Simulation summary

DFT (r2SCAN) predicts that a Ga substitutional on Al (GaAl) in RuNiAl<sub>2</sub> (space group Fm-3m, cubic) (1/16 substitution) has a density of states within about 0.4 eV of the Fermi level of 0.342 states/eV per atom.